[GLLB-SC] Ga7BP8 [Pm], on the lattice of Ga7BAs8: calculated band gap = 1.51 eV
[PBE+D3(BJ)] W4S5Se3 [Cm], -1% axial strain in the [001] direction: calculated band gap = 0.87 eV
[PBE+D3(BJ)] MoReS3Se [P3m1], (0001) in-plane biaxial strain of +1.5%: calculated band gap = 0.00 eV
[r2SCANh] Cd2Zn2S3Se [R3m], +3% axial strain in the [0001] direction: calculated band gap = 1.30 eV
[RPBE] Ag2CuSn [P-6m2], on the lattice of Pd2CuSn: calculated band gap = 0.00 eV
[DFT-PBEsol] WRe3 [Pmma]: calculated band gap = 0.00 eV
[DFT-HSE06] InBNP [P3m1], (0001) in-plane biaxial strain of -1.6%: calculated band gap = 0.65 eV
[HSEsol] ZrSSe, ultrathin sheet: calculated band gap = 1.62 eV
[SCAN] L21 ZrCu2Al: calculated band gap = 0.00 eV
[DFT-PBEsol] InAlO3 [C2/m], +3% axial strain in the [001] direction: calculated band gap = 2.33 eV
[HSE06@PBE] CaH2 [P42/mnm]: calculated band gap = 4.12 eV
[B3PW91] Cu2S [Pn-3m], (001) in-plane biaxial strain of +3%: calculated band gap = 2.28 eV [measured: Cu2S (P21/c): band gap 1.2 eV (p-type)]
[r2SCAN+SOC] HfTiO4 [P-4m2]: calculated band gap = 2.81 eV [measured: HfTiO4 (orthorhombic, Pbcn): optical gap 3.42 eV (film, annealed, indirect allowed transition, XPS Hf:Ti 0.38:0.62, optical absorption)]
[TPSS] MgO [Fm-3m]: calculated band gap = 4.70 eV [measured: band gap 7.8 eV (direct)]
[GW (G₀W₀@PBE)] Al3PAs2 [P3m1]: calculated band gap = 2.06 eV
[HSE06@PBE] CdZnTe2 [P3m1]: calculated band gap = 1.35 eV